Computed values

Cl2F5RbSc2 (I4/mmm), temperature: 200 | Boltzmann equation in PET-MAD, on a structure that the potential relaxed and DFT didn't | average κ_L at 200 K (MLIP, BTE): 3.20 W/mK | BTE-calculated κ_latt in the direction of easiest heat flow at 200 K (ML interatomic potential): 4.69 W/mK | κ_L,avg (200 K, isotopically pure, BTE, MLIP): 3.22 W/mK | average fractional linewidth Γ/ω at T = 200 K from the phonon BTE with an ML potential: 4.4 % | κ_C/(κ_P + κ_C) at 200 K (phonon BTE, ML potential): 7 % | relative weight of the four-phonon channel in the scattering of phonons that carry heat, from MLIP-based Boltzmann transport at 200 K: 12 %